Calculations on AgAu6Zn4 (I-42m, no. 121) with r2SCAN yield an interband ε2 (3 eV) of 4.8 and an interband ε2 (5 eV) of 4.6.
With r2SCAN, we obtain for GdAu2Si2 (I4/mmm, no. 139) an interband ε2 (0.5 eV) of 14, an interband ε2 (0.75 eV) of 30, an interband ε2 (1 eV) of 30, an interband ε2 (1.25 eV) of 25, an interband ε2 (1.5 eV) of 20 and an interband ε2 (2 eV) of 19.